Simulation summary

| Formula | Case | Functional | Remark | Result |
|---|---|---|---|---|
| W (110), bare | reaction HfCpCl3 → C5H4Cl3Hf* + H* (by C-H scission; HfCpCl3 = trichloro(cyclopentadienyl)hafnium) at a full inhibitor layer of butanethiol (bound by BuSH → C4H9S* + ½ H2; 6.1 per nm²), 1.48 nm² surface unit cell | rev-vdW-DF2//r2SCAN+rVV10 | not checked against measurements; from a constrained structure, not a true saddle; the inhibitors move aside, over an unknown barrier | transition-state energy (relative to the separated reactants) 5.08 eV; activation barrier (from the adsorbed state) 5.37 eV; shift of the transition-state energy by the inhibitor (inhibited less uninhibited surface, each at its best site) 7.53 eV |
| a-Si2N2O (NH2: 1.7 nm⁻², OH: 3.4 nm⁻², NH: 3.4 nm⁻²) | reaction O-H* + Hf(NMe2)4 → O-Hf(NMe2)3* + HNMe2 (Hf(NMe2)4 = tetrakis(dimethylamido)hafnium) at a full inhibitor layer of (dimethylamino)trimethylsilane (bound by SiMe3(NMe2) + H* → SiC3H9* + C2H7N; 2.5 per nm²), less one molecule per cell,, 1.18 nm² surface unit cell | HSE06-D3(BJ)//r2SCAN+rVV10 | not checked against measurements; its edge-sharing tetrahedra may be unusually reactive; one patch of a glass that a learned potential made; the slab has a lower form | transition-state energy (relative to the separated reactants) -0.27 eV; activation barrier (from the adsorbed state) 0.66 eV; shift of the transition-state energy by the inhibitor (inhibited less uninhibited surface, each at its best site) 1.19 eV; reaction energy (from the separated reactants to the adsorbed products) -1.36 eV; reaction energy (from the separated reactants to the separated products) -0.76 eV |
| Rh (111), bare | reaction Ru(EtCp)2 → Ru(EtCp)* + EtCp* (Ru(EtCp)2 = bis(ethylcyclopentadienyl)ruthenium) at a full inhibitor layer of aniline (bound by aniline → C6H6N* + ½ H2; 3.0 per nm²), 0.99 nm² surface unit cell | optB88-vdW//r2SCAN+rVV10 | not checked against measurements; an unconfirmed saddle; its electronic state is in doubt; r2SCAN+rVV10's magnetism here may be an artefact; the inhibitors move aside, over an unknown barrier | transition-state energy (relative to the separated reactants) 2.52 eV; shift of the transition-state energy by the inhibitor (inhibited less uninhibited surface, each at its best site) 4.66 eV |
| Co (0001), bare | reaction [C2H5O]* + MoCl5 → Cl* + [C2H5O]MoCl4* at a full inhibitor layer of ethanol (bound by EtOH → C2H5O* + ½ H2; 5.4 per nm²), less one molecule per cell,, 1.47 nm² surface unit cell | rev-vdW-DF2//r2SCAN+rVV10 | not checked against measurements; from a constrained structure, not a true saddle; its electronic state is in doubt; the reference layer relaxed to a lower form | transition-state energy (relative to the separated reactants) -1.79 eV; activation barrier (from the adsorbed state) 1.18 eV |
| Mo (110), bare | reaction Al(iBu)3 → C12H26Al* + H* (by C-H scission; Al(iBu)3 = triisobutylaluminium) at a full inhibitor layer of butanethiol (bound by BuSH → C4H9S* + ½ H2; 5.9 per nm²), 1.54 nm² surface unit cell | r2SCAN+rVV10 | not checked against measurements; from a constrained structure, not a true saddle; the inhibitors move aside, over an unknown barrier | transition-state energy (relative to the separated reactants) 2.83 eV; activation barrier (from the adsorbed state) 3.53 eV; shift of the transition-state energy by the inhibitor (inhibited less uninhibited surface, each at its best site) 5.39 eV |
| native-oxide model for ruthenium consisting of a disordered RuO2 layer on Ru(0001) with 3.8 OH per square nanometre | reaction Ru(EtCp)2 → C14H17Ru* + H* (by C-H scission; Ru(EtCp)2 = bis(ethylcyclopentadienyl)ruthenium) at a full inhibitor layer of butylphosphonic acid (bound by BuPO3H2 + OH* → PC4H10O3* + H2O; 3.8 per nm²), 1.57 nm² surface unit cell | r2SCAN+rVV10 | not checked against measurements; one patch of a glass that a learned potential made | transition-state energy (relative to the separated reactants) 1.30 eV; activation barrier (from the adsorbed state) 2.22 eV; shift of the transition-state energy by the inhibitor (inhibited less uninhibited surface, each at its best site) 1.72 eV; reaction energy (from the separated reactants to the adsorbed products) 0.99 eV |
| clean TiN(100) surface | reaction [C4H9S]* + LaCp3 → C5H5* + [C4H9S]La(C5H5)2 (LaCp3 = tris(cyclopentadienyl)lanthanum) at a full inhibitor layer of butanethiol (bound by BuSH → C4H9S* + ½ H2; 5.6 per nm²), 1.78 nm² surface unit cell | rev-vdW-DF2//r2SCAN+rVV10 | not checked against measurements; an inhibitor lifts off the surface, over an unknown barrier; from a constrained structure, not a true saddle; the reference layer relaxed to a lower form | transition-state energy (relative to the separated reactants) 4.32 eV; activation barrier (from the adsorbed state) 4.94 eV |
| Ru (0001), bare | reaction Hf(MeCp)2Me2 → Hf(MeCp)Me2* + MeCp* (Hf(MeCp)2Me2 = dimethylbis(methylcyclopentadienyl)hafnium) at a full inhibitor layer of butanethiol (bound by BuSH → C4H9S* + ½ H2; 5.7 per nm²), 1.57 nm² surface unit cell | optB88-vdW//r2SCAN+rVV10 | not checked against measurements; a surface atom is drawn up, over an unknown barrier; the top may be a constrained point on the way into the layer | transition-state energy (relative to the separated reactants) 6.58 eV; shift of the transition-state energy by the inhibitor (inhibited less uninhibited surface, each at its best site) 8.60 eV |